Simulation summary

* RhSi (Pnma), Ru solute, rich limits set by the pure elements or spontaneous vacancies, ignoring other compounds: RPBE on r2SCAN geometries (remark: the same calculation in r2SCAN missed its lab check) equilibrium E$_{a}$ for Rh-vacancy-assisted diffusion from the ground-state site, Rh-rich 5.26 eV, Si-rich equilibrium activation enthalpy of diffusion via V_Rh, with its most stable site as the zero of energy 3.68 eV
* RhAl (Pm$\bar{3}$m), Ir solute, rich limits set by the pure elements or spontaneous vacancies, ignoring other compounds: RPBE on r2SCAN geometries (remark: the same calculation in r2SCAN missed its lab check) equilibrium E$_{a}$ for Rh-vacancy-assisted diffusion from the ground-state site, Rh-rich 5.36 eV, Al-rich equilibrium activation enthalpy of diffusion via V_Rh, with its most stable site as the zero of energy 3.77 eV